ordered W$_{0.75}$Mo$_{0.25}$O$_{3}$ (P4, #75), neutral O vacancy defect (Vac$_{O}$) (site 5 of 6), supercell size: 32 atoms, reference: pure elements by GGA-PBE (remark: doubtful: it includes the strain energy of another functional's geometry) -> formation energy 2.8 eV
ordered Hf$_{0.5}$Ti$_{0.5}$Si$_{2}$ (Amm2, #38) by PET-MAD-S 1.6 (machine-learned potential) -> formation energy -0.5 eV per atom
AlBN$_{2}$ (0 1 0) surface (Pmc2$_{1}$, #26), film 10.0 angstroms in thickness by HSE06@PBE -> ionization potential 6.1 eV
GaB2As3 (Imm2), (100) surface, 5.4 Å film by PBE+D3 -> ionization potential 5.3 eV
ZrSSe (C2/m) by r2SCAN+D3(BJ) -> mean spacing of the layers 6.065 Å
Mg$_{3}$ICl$_{5}$ (P31m, #157), atomically thin sheet, 1 ML by r2SCAN+D3(BJ) -> electron affinity 1.7 eV
WC-type niobium nitride, neutral Nb vacancy defect (Vac$_{Nb}$), 36-atom host supercell, Nb-rich regime by GGA-PBE -> formation energy 3.4 eV
Ga$_{5}$In$_{2}$As$_{7}$ (P1, #1), neutral In on the As site (In$_{As}$) (site 2 of 7), supercell size: 28 atoms, reference: pure elements by MACE-MPA-0 (machine-learned potential) -> formation energy 1.6 eV
PbBaH$_{6}$ (11-20) surface (R-3m, #166), film 3.6 angstroms in thickness by WC (remark: doubtful: it includes the strain energy of another functional's geometry) -> surface energy 0.3 J/m²
InNbScC (P6$_{3}$mc, #186) by SevenNet-0 (machine-learned potential) (remark: without LO-TO splitting) -> highest zone-center phonon frequency 523 cm⁻¹
Al$_{3}$GaN$_{3}$P (11-20) surface (P3m1, #156), film 5.0 angstroms in thickness by r2SCAN meta-GGA -> ionization potential 5.3 eV
Cu$_{2}$Y (Imma, #74), neutral Y vacancy defect (Vac$_{Y}$), 24-atom host supercell by GGA-PBEsol -> mean outward shift of the defect site's first shell of neighbours -0.030 Å, largest shift of a host atom 0.158 Å
HfZr4N5 (C2/m), C substituting for N (site 1 of 3), 1 in 15 by GGA-PBEsol -> substitution energy 1.8 eV
CoW$_{2}$B$_{2}$ (Immm, #71) by DFT-LDA (remark: doubtful: it includes the strain energy of another functional's geometry) -> formation energy -0.5 eV per atom
SrTe$_{2}$ (0 0 1) surface (Pa-3, #205), film 15.9 angstroms in thickness by HSE06@PBE -> calculated band gap 2.3 eV
VMo2GeSi5 (Cm), (010) surface, 9.0 Å film by GGA-PBEsol -> work function 4.3 eV